4H-SiC(000-1) with bilayer-height steps and H termination away from the reaction site, reaction SiH3Cl(g) → SiH3* + Cl* (dissociative adsorption; SiH3 goes to the C atom and Cl to the Si atom) at an atom of a step's edge and a top atom bonded to it (bare Si and bare C), 2.62 nm² cell; r²SCAN+rVV10; zero-point correction to the adsorption energy before reaction 0.02 eV; zero-point correction to the reaction energy (from the separated reactants to the product) 0.07 eV
diamond cubic silicon, substitutional Ga next to substitutional Sn, charge 0, spin 1/2, about C3v symmetry, nucleus: Sn with 3 Si at 2.53 Å and 1 Ga at 2.66 Å, part of the defect and with the most spin; HSE06 (remark: probably depends on the cell's size; the isotropic part lacks core polarization); principal ¹¹⁹Sn hyperfine value (smallest in size) 56.6 MHz; principal ¹¹⁹Sn hyperfine value (middle in size) 56.6 MHz; principal ¹¹⁹Sn hyperfine value (largest in size) -614 MHz
free-standing (001) slab of monoclinic (P21/c) HfO2 with 2 cation layers, bare; r²SCAN+rVV10 (remark: the same calculation in HSE06 missed its lab check; it may have no barrier to the lower form; only metastable; the k-mesh can miss a band edge); ionisation energy (from the bulk band edge, face with the higher vacuum level) 7.43 eV; ionisation energy (from the bulk band edge, face with the lower vacuum level) 7.41 eV
amorphous SiO2 with 4.1 OH per nm², reaction [C4H10O2Si]H* + HfCl4 → [C4H10O2Si]HfCl3* + HCl at a full inhibitor layer of butyltrihydroxysilane (bound by Si(nBu)(OH)3 + H* → SiC4H11O2* + H2O; 2.8 per nm²), less one molecule per cell,, 1.45 nm² cell, gas at 10 Pa; transition-state theory on r²SCAN+rVV10 (remark: not checked against measurements; one patch of a glass that a learned potential made; the slab has a lower form; with estimated vibrations); log10 of the prefactor of the reaction from the adsorbed state in s⁻¹ (250 °C) 13.6; log10 of the rate constant of the reaction from the adsorbed state in s⁻¹ (250 °C) 6.2
CH3 adsorbed on Si/Ti-terminated Ti5Si3(0001), 1.44 nm² cell; rev-vdW-DF2 (remark: not checked against measurements; the program warned about an electronic state); mean adsorption energy per adsorbate (negative if bound) (0.7 per nm²) -3.22 eV; mean adsorption energy per adsorbate (negative if bound) (5.6 per nm²) -2.28 eV; mean adsorption energy per adsorbate (negative if bound) (6.9 per nm²) -2.16 eV; mean adsorption energy per adsorbate (negative if bound) (8.3 per nm²) -2.05 eV
F_O defect in a-In-Ga-Zn-O with a cation ratio of In:Ga:Zn = 4:2:3, mean over sites, Fermi level at the conduction band minimum, against ½F2 and ½O2; DD-PBE0 (remark: a learned potential made the glass; not checked against measurements); formation energy (charge +1) -0.66 eV
gaseous SnBr⁺, singlet, cation of: tin monobromide; ωB97X-D3(BJ); Sn-Br distance 2.379 Å
ruthenium in P63/mmc, [-12-10]-oriented step edge on the (10-10) face, unreconstructed, terrace ending in a close pair of planes, one layer high, from the vicinal (20-21) surface with terraces 8.5 Å wide, second lowest-energy edge termination in PBEsol, whose least coordinated atom is Ru with 6 neighbours; LDA on rescaled PBEsol geometries (remark: the same calculation in r2SCAN+rVV10 missed its lab check); step formation energy per period 829 meV; step formation energy per length 309.8 meV/Å
AlCl3 on fluorinated TiO2(101) (anatase) carrying 5.2 terminal F and 5.2 bridging F per square nanometre, coverage 0.86 per nm², intact; rev-vdW-DF2//r²SCAN+rVV10 (remark: not checked against measurements; counts from the monomer, though the vapour can be largely dimers); adsorption energy (negative if bound) -0.76 eV
amorphous InGaZnO4 with an amorphous SiO2 overlayer, O atom (bonded to 1 Si at 1.65 Å and 2 In at 2.17 to 2.18 Å; 3.1 Å from the defect's centre; 0.1 Å into the amorphous InGaZnO4 from the interface) at an O vacancy with added N (charge +4; spin moment 1 μB; 0.4 Å into the amorphous SiO2 from the interface) in a stack; HSE06 ΔSCF (remark: atoms' shifts narrowly missed their lab check; one small model of the interface; the mean of any spin-split line; includes a wider rearrangement of the stack; atoms move off their sites; the passivant doesn't stay bonded at the defect); core-level O 1s binding-energy shift (relative to the mean line inside the amorphous InGaZnO4 without the defect) 2.13 eV
alpha-silicon nitride, Al at an interstitial site; HSE06 (remark: the guest may have taken a host atom's site); distance from the Al atom to its nearest neighbour, N (charge +1) 1.80 Å; distance from the Al atom to its nearest neighbour, N (charge 0) 1.81 Å; distance from the Al atom to its nearest neighbour, N (charge -1) 1.81 Å
the aqueous cleavage of the Si-Si bond of SiF-Si under the dimer of a nine-atom cage cut from Si(100) and capped with H (a cluster model of silicon) by HF2⁻, 3 further explicit waters, etchant at 1 mol/L, an alternative to the lowest path found, associative path; PBE0-D3(BJ)/SMD//B3LYP-D4 (remark: this method missed its lab check; rough, as a constrained structure stands in for a saddle); Gibbs energy barrier at 25 °C (largest rise from the reactants or any minimum reached first) 82.3 kJ/mol
zinc-blende Si0.5Ge0.5 in F-43m, substitutional Ta on the Si site, an ordered alloy, net spin 1 μB at charge 0 and 2 μB at charge -1; DD-r²SCAN (remark: such values missed their lab check); relaxation energy (charge 0, from the geometry of charge -1) 0.03 eV; Huang Rhys factor (charge 0, from the geometry of charge -1) 1.5; effective phonon energy (charge 0, along the 0/-1 configuration coordinate) 20 meV; relaxation energy (charge -1, from the geometry of charge 0) 0.03 eV; Huang Rhys factor (charge -1, from the geometry of charge 0) 1.5; effective phonon energy (charge -1, along the 0/-1 configuration coordinate) 20 meV
single Ir atom on suspended pristine single-layer 1H-WSe2, 6% biaxial tension applied; RPBE on r²SCAN+rVV10 geometries (remark: the same calculation in r2SCAN+rVV10 missed its lab check); binding energy (at its deepest site, against the free atom, positive if bound) 4.32 eV; energy relative to the free atom (at the transition state for passing through) -2.86 eV
a-InGaZnO (In:Ga:Zn = 4:1:1), O atom (bonded to 3 In and 1 Ga at 1.87 to 2.41 Å), defect-free, quenched sample 3; LAK on r²SCAN geometries (remark: such values missed their lab check; a learned potential made the glass); quadrupole coupling C_Q of ¹⁷O 3.36 MHz
a-Al2SiO5, one triplet O2 molecule, at one cell's lowest site, centred 2.49 Å from the nearest atom of the undisturbed glass, closest contact O to Al 2.22 Å, at rest; r²SCAN+rVV10 (remark: a learned potential made the glass; the search can miss sites where the gas takes an electron or reacts); harmonic wavenumber of the guest with the glass held still (highest mode) 1580 cm-1; harmonic wavenumber of the guest with the glass held still (2nd highest mode) 280 cm-1; harmonic wavenumber of the guest with the glass held still (3rd highest mode) 220 cm-1; harmonic wavenumber of the guest with the glass held still (4th highest mode) 160 cm-1; harmonic wavenumber of the guest with the glass held still (5th highest mode) 110 cm-1; harmonic wavenumber of the guest with the glass held still (6th highest mode) 80 cm-1